Within r²SCAN, the (11-20) InAlAsSb surface (space group P3m1) (10.8 Å thick film) is found to have a surface energy of 0.44 J/m2. The (11-20) surface of Sc2BiSe (space group R3m) (7.8 Å film) was studied in PET-OMAD-S (machine-learned potential), where its surface energy equals 0.93 J/m2. A (11-20)-oriented surface of tantalum molybdenum chromium nitride (Ta2MoCrN4) (space group P-6m2) (4.2 Å thick film) was studied in HSE06 (remark: doubtful: it includes the strain energy of another functional's geometry), where its surface energy equals 2.43 J/m2. A (10-10)-oriented surface of Co-Pd compound Co3Pd (space group P6_3/mmc) (8.9 Å thick film) was studied in HSE06 (remark: doubtful: it includes the strain energy of another functional's geometry), where its surface energy equals 1.17 J/m2.